formula & space group & functional & result \\
\hline
Ba3Ge2Sb4 & P21/c & HSE06 hybrid DFT & electron complexity factor (HSE06) 2.3; effective mass m* of electrons along the axis of smallest mass from the HSE06 hybrid functional 0.45 mₑ; largest principal electron effective mass (HSE06) 1.06 mₑ; minimum vertical separation between the two lowest conduction bands near the CBM (HSE06) 0.00 eV; assured Fermi surface complexity factor for electrons from HSE06 1.8; assured electron DOS mass m_de calculated with the HSE06 hybrid functional 0.94 mₑ \\
mercury indium sulfide thiospinel & - & HSE06 hybrid DFT & electron complexity factor (HSE06) 0.9; effective mass m* of electrons along the axis of smallest mass from the HSE06 hybrid functional 0.11 mₑ; largest principal electron effective mass (HSE06) 0.11 mₑ; minimum vertical separation between the two lowest conduction bands near the CBM (HSE06) 0.82 eV; assured Fermi surface complexity factor for electrons from HSE06 0.9; assured electron DOS mass m_de calculated with the HSE06 hybrid functional 0.10 mₑ \\
MoMg3N4 & Pmn21 & HSE06 hybrid DFT & electron complexity factor (HSE06) 1.9; effective mass m* of electrons along the axis of smallest mass from the HSE06 hybrid functional 2.33 mₑ; largest principal electron effective mass (HSE06) 11.08 mₑ; minimum vertical separation between the two lowest conduction bands near the CBM (HSE06) 0.01 eV; assured Fermi surface complexity factor for electrons from HSE06 1.1; assured electron DOS mass m_de calculated with the HSE06 hybrid functional 2.97 mₑ \\
BeCu2GeTe4 & I-4 & HSE06 hybrid DFT & electron complexity factor (HSE06) 1.9; effective mass m* of electrons along the axis of smallest mass from the HSE06 hybrid functional 0.25 mₑ; largest principal electron effective mass (HSE06) 0.26 mₑ; minimum vertical separation between the two lowest conduction bands near the CBM (HSE06) 1.37 eV; assured Fermi surface complexity factor for electrons from HSE06 1.9; assured electron DOS mass m_de calculated with the HSE06 hybrid functional 0.39 mₑ \\
Ga2GeSe & I-42d & HSE06 hybrid DFT & electron complexity factor (HSE06) 0.9; effective mass m* of electrons along the axis of smallest mass from the HSE06 hybrid functional 0.07 mₑ; largest principal electron effective mass (HSE06) 0.07 mₑ; minimum vertical separation between the two lowest conduction bands near the CBM (HSE06) 0.83 eV; assured Fermi surface complexity factor for electrons from HSE06 0.9; assured electron DOS mass m_de calculated with the HSE06 hybrid functional 0.07 mₑ \\
HgAg4Ge2S7 & Cc & HSE06 hybrid DFT & electron complexity factor (HSE06) 0.9; effective mass m* of electrons along the axis of smallest mass from the HSE06 hybrid functional 0.17 mₑ; largest principal electron effective mass (HSE06) 0.23 mₑ; minimum vertical separation between the two lowest conduction bands near the CBM (HSE06) 1.09 eV; assured Fermi surface complexity factor for electrons from HSE06 0.9; assured electron DOS mass m_de calculated with the HSE06 hybrid functional 0.20 mₑ \\
Tl2SnSb2S6 & P-3 & HSE06 hybrid DFT & electron complexity factor (HSE06) 1; effective mass m* of electrons along the axis of smallest mass from the HSE06 hybrid functional 0.36 mₑ; largest principal electron effective mass (HSE06) 0.46 mₑ; minimum vertical separation between the two lowest conduction bands near the CBM (HSE06) 1.26 eV; assured Fermi surface complexity factor for electrons from HSE06 1; assured electron DOS mass m_de calculated with the HSE06 hybrid functional 0.39 mₑ \\
BeZn2O3 & Cmc21 & HSE06 hybrid DFT & electron complexity factor (HSE06) 1; effective mass m* of electrons along the axis of smallest mass from the HSE06 hybrid functional 0.34 mₑ; largest principal electron effective mass (HSE06) 0.36 mₑ; assured Fermi surface complexity factor for electrons from HSE06 1; assured electron DOS mass m_de calculated with the HSE06 hybrid functional 0.34 mₑ; minimum vertical separation between the two lowest conduction bands near the CBM (HSE06, up to 5 eV) 4.16 eV \\
tetradymite-type Bi2Te2Se & R-3m & HSE06 hybrid DFT & electron complexity factor (HSE06) 3.3; effective mass m* of electrons along the axis of smallest mass from the HSE06 hybrid functional 0.16 mₑ; largest principal electron effective mass (HSE06) 1.26 mₑ; minimum vertical separation between the two lowest conduction bands near the CBM (HSE06) 0.73 eV; assured Fermi surface complexity factor for electrons from HSE06 3.3; assured electron DOS mass m_de calculated with the HSE06 hybrid functional 0.49 mₑ \\
SnAl2ZnP4 & I-42m & HSE06 hybrid DFT & electron complexity factor (HSE06) 1; effective mass m* of electrons along the axis of smallest mass from the HSE06 hybrid functional 0.42 mₑ; largest principal electron effective mass (HSE06) 0.68 mₑ; minimum vertical separation between the two lowest conduction bands near the CBM (HSE06) 0.09 eV; assured Fermi surface complexity factor for electrons from HSE06 1; assured electron DOS mass m_de calculated with the HSE06 hybrid functional 0.56 mₑ \\
Ga4SrSe7 & Pmn21 & HSE06 hybrid DFT & electron complexity factor (HSE06) 0.9; effective mass m* of electrons along the axis of smallest mass from the HSE06 hybrid functional 0.19 mₑ; largest principal electron effective mass (HSE06) 0.38 mₑ; minimum vertical separation between the two lowest conduction bands near the CBM (HSE06) 0.03 eV; assured Fermi surface complexity factor for electrons from HSE06 0.9; assured electron DOS mass m_de calculated with the HSE06 hybrid functional 0.25 mₑ \\
MgBeSn2As4 & I-4 & HSE06 hybrid DFT & electron complexity factor (HSE06) 1.8; effective mass m* of electrons along the axis of smallest mass from the HSE06 hybrid functional 0.17 mₑ; largest principal electron effective mass (HSE06) 0.28 mₑ; minimum vertical separation between the two lowest conduction bands near the CBM (HSE06) 0.39 eV; assured Fermi surface complexity factor for electrons from HSE06 0.9; assured electron DOS mass m_de calculated with the HSE06 hybrid functional 0.12 mₑ \\
Nb2SbO6F & Imma & HSE06 hybrid DFT & electron complexity factor (HSE06) 0.9; effective mass m* of electrons along the axis of smallest mass from the HSE06 hybrid functional 0.50 mₑ; largest principal electron effective mass (HSE06) 0.83 mₑ; minimum vertical separation between the two lowest conduction bands near the CBM (HSE06) 0.45 eV; assured Fermi surface complexity factor for electrons from HSE06 0.9; assured electron DOS mass m_de calculated with the HSE06 hybrid functional 0.63 mₑ \\
diamond cubic Si & Fd-3m & HSE06 hybrid DFT & electron complexity factor (HSE06) 7.7; effective mass m* of electrons along the axis of smallest mass from the HSE06 hybrid functional 0.27 mₑ; largest principal electron effective mass (HSE06) 0.27 mₑ; minimum vertical separation between the two lowest conduction bands near the CBM (HSE06) 0.16 eV; assured Fermi surface complexity factor for electrons from HSE06 7.7; assured electron DOS mass m_de calculated with the HSE06 hybrid functional 1.07 mₑ \\
In2GeS & I-42d & HSE06 hybrid DFT & electron complexity factor (HSE06) 0.9; effective mass m* of electrons along the axis of smallest mass from the HSE06 hybrid functional 0.05 mₑ; largest principal electron effective mass (HSE06) 0.06 mₑ; minimum vertical separation between the two lowest conduction bands near the CBM (HSE06) 1.64 eV; assured Fermi surface complexity factor for electrons from HSE06 0.9; assured electron DOS mass m_de calculated with the HSE06 hybrid functional 0.05 mₑ \\
CdSb2F8 & C2/m & HSE06 hybrid DFT & electron complexity factor (HSE06) 3.7; effective mass m* of electrons along the axis of smallest mass from the HSE06 hybrid functional 0.664 mₑ; largest principal electron effective mass (HSE06) 11.41 mₑ; minimum vertical separation between the two lowest conduction bands near the CBM (HSE06) 1.04 eV; assured Fermi surface complexity factor for electrons from HSE06 3.7; assured electron DOS mass m_de calculated with the HSE06 hybrid functional 3.00 mₑ \\
chalcopyrite magnesium silicon arsenide & - & HSE06 hybrid DFT & electron complexity factor (HSE06) 1; effective mass m* of electrons along the axis of smallest mass from the HSE06 hybrid functional 0.33 mₑ; largest principal electron effective mass (HSE06) 0.39 mₑ; minimum vertical separation between the two lowest conduction bands near the CBM (HSE06) 0.73 eV; assured Fermi surface complexity factor for electrons from HSE06 1; assured electron DOS mass m_de calculated with the HSE06 hybrid functional 0.34 mₑ \\
In2Zn5Te8 & I-4m2 & HSE06 hybrid DFT & electron complexity factor (HSE06) 1.1; effective mass m* of electrons along the axis of smallest mass from the HSE06 hybrid functional 0.17 mₑ; largest principal electron effective mass (HSE06) 0.18 mₑ; minimum vertical separation between the two lowest conduction bands near the CBM (HSE06) 0.02 eV; assured Fermi surface complexity factor for electrons from HSE06 1.1; assured electron DOS mass m_de calculated with the HSE06 hybrid functional 0.18 mₑ \\
Si2BP & I-42d & HSE06 hybrid DFT & electron complexity factor (HSE06) 2.6; effective mass m* of electrons along the axis of smallest mass from the HSE06 hybrid functional 0.23 mₑ; largest principal electron effective mass (HSE06) 1.78 mₑ; minimum vertical separation between the two lowest conduction bands near the CBM (HSE06) 0.00 eV; assured Fermi surface complexity factor for electrons from HSE06 1.7; assured electron DOS mass m_de calculated with the HSE06 hybrid functional 0.54 mₑ \\
stannite-type copper magnesium tin sulfide & - & HSE06 hybrid DFT & electron complexity factor (HSE06) 0.9; effective mass m* of electrons along the axis of smallest mass from the HSE06 hybrid functional 0.23 mₑ; largest principal electron effective mass (HSE06) 0.24 mₑ; minimum vertical separation between the two lowest conduction bands near the CBM (HSE06) 1.45 eV; assured Fermi surface complexity factor for electrons from HSE06 0.9; assured electron DOS mass m_de calculated with the HSE06 hybrid functional 0.22 mₑ \\
Ga5As3Se3 & Pmm2 & HSE06 hybrid DFT & electron complexity factor (HSE06) 0.9; effective mass m* of electrons along the axis of smallest mass from the HSE06 hybrid functional 0.11 mₑ; largest principal electron effective mass (HSE06) 0.14 mₑ; minimum vertical separation between the two lowest conduction bands near the CBM (HSE06) 0.64 eV; assured Fermi surface complexity factor for electrons from HSE06 0.9; assured electron DOS mass m_de calculated with the HSE06 hybrid functional 0.12 mₑ \\
thallium tin triiodide & Cmcm & HSE06 hybrid DFT & electron complexity factor (HSE06) 1.2; effective mass m* of electrons along the axis of smallest mass from the HSE06 hybrid functional 0.20 mₑ; largest principal electron effective mass (HSE06) 0.76 mₑ; minimum vertical separation between the two lowest conduction bands near the CBM (HSE06) 0.36 eV; assured Fermi surface complexity factor for electrons from HSE06 1.2; assured electron DOS mass m_de calculated with the HSE06 hybrid functional 0.39 mₑ \\
GaInAg2Se4 & I-4 & HSE06 hybrid DFT & electron complexity factor (HSE06) 0.9; effective mass m* of electrons along the axis of smallest mass from the HSE06 hybrid functional 0.11 mₑ; largest principal electron effective mass (HSE06) 0.12 mₑ; minimum vertical separation between the two lowest conduction bands near the CBM (HSE06) 2.16 eV; assured Fermi surface complexity factor for electrons from HSE06 0.9; assured electron DOS mass m_de calculated with the HSE06 hybrid functional 0.11 mₑ \\
Ba3GeO & Pnma & HSE06 hybrid DFT & electron complexity factor (HSE06) 1; effective mass m* of electrons along the axis of smallest mass from the HSE06 hybrid functional 0.23 mₑ; largest principal electron effective mass (HSE06) 0.91 mₑ; minimum vertical separation between the two lowest conduction bands near the CBM (HSE06) 0.14 eV; assured Fermi surface complexity factor for electrons from HSE06 1; assured electron DOS mass m_de calculated with the HSE06 hybrid functional 0.39 mₑ \\
Zn2GeS4 & I-4 & HSE06 hybrid DFT & electron complexity factor (HSE06) 1; effective mass m* of electrons along the axis of smallest mass from the HSE06 hybrid functional 0.26 mₑ; largest principal electron effective mass (HSE06) 0.31 mₑ; minimum vertical separation between the two lowest conduction bands near the CBM (HSE06) 0.82 eV; assured Fermi surface complexity factor for electrons from HSE06 0.9; assured electron DOS mass m_de calculated with the HSE06 hybrid functional 0.26 mₑ \\
WZnN2 & P63/mmc & HSE06 hybrid DFT & electron complexity factor (HSE06) 6; effective mass m* of electrons along the axis of smallest mass from the HSE06 hybrid functional 0.36 mₑ; largest principal electron effective mass (HSE06) 0.54 mₑ; minimum vertical separation between the two lowest conduction bands near the CBM (HSE06) 1.3 eV; assured Fermi surface complexity factor for electrons from HSE06 6; assured electron DOS mass m_de calculated with the HSE06 hybrid functional 1.53 mₑ \\
stannite-type HgCu2GeTe4 & - & HSE06 hybrid DFT & electron complexity factor (HSE06) 1.5; effective mass m* of electrons along the axis of smallest mass from the HSE06 hybrid functional 0.14 mₑ; largest principal electron effective mass (HSE06) 0.16 mₑ; minimum vertical separation between the two lowest conduction bands near the CBM (HSE06) 1.43 eV; assured Fermi surface complexity factor for electrons from HSE06 0.7; assured electron DOS mass m_de calculated with the HSE06 hybrid functional 0.04 mₑ \\
Ag2ZnSiS4 & Pc & HSE06 hybrid DFT & electron complexity factor (HSE06) 1; effective mass m* of electrons along the axis of smallest mass from the HSE06 hybrid functional 0.22 mₑ; largest principal electron effective mass (HSE06) 0.26 mₑ; minimum vertical separation between the two lowest conduction bands near the CBM (HSE06) 1.07 eV; assured Fermi surface complexity factor for electrons from HSE06 1; assured electron DOS mass m_de calculated with the HSE06 hybrid functional 0.23 mₑ \\
KZn4P3 & R-3m & HSE06 hybrid DFT & electron complexity factor (HSE06) 15.9; effective mass m* of electrons along the axis of smallest mass from the HSE06 hybrid functional 0.23 mₑ; largest principal electron effective mass (HSE06) 2.20 mₑ; minimum vertical separation between the two lowest conduction bands near the CBM (HSE06) 0.73 eV; assured Fermi surface complexity factor for electrons from HSE06 15.88; assured electron DOS mass m_de calculated with the HSE06 hybrid functional 2.08 mₑ \\
SnMg2Se4 & Pnma & HSE06 hybrid DFT & electron complexity factor (HSE06) 2.8; effective mass m* of electrons along the axis of smallest mass from the HSE06 hybrid functional 0.30 mₑ; largest principal electron effective mass (HSE06) 0.88 mₑ; minimum vertical separation between the two lowest conduction bands near the CBM (HSE06) 0.06 eV; assured Fermi surface complexity factor for electrons from HSE06 1; assured electron DOS mass m_de calculated with the HSE06 hybrid functional 0.24 mₑ \\
Tl2SnAs2S6 & P-3 & HSE06 hybrid DFT & electron complexity factor (HSE06) 1; effective mass m* of electrons along the axis of smallest mass from the HSE06 hybrid functional 0.30 mₑ; largest principal electron effective mass (HSE06) 0.59 mₑ; minimum vertical separation between the two lowest conduction bands near the CBM (HSE06) 1.19 eV; assured Fermi surface complexity factor for electrons from HSE06 1; assured electron DOS mass m_de calculated with the HSE06 hybrid functional 0.37 mₑ \\
Ba3Si2As4 & C2/c & HSE06 hybrid DFT & electron complexity factor (HSE06) 1.5; effective mass m* of electrons along the axis of smallest mass from the HSE06 hybrid functional 0.27 mₑ; largest principal electron effective mass (HSE06) 2.12 mₑ; minimum vertical separation between the two lowest conduction bands near the CBM (HSE06) 0.13 eV; assured Fermi surface complexity factor for electrons from HSE06 1.5; assured electron DOS mass m_de calculated with the HSE06 hybrid functional 0.55 mₑ \\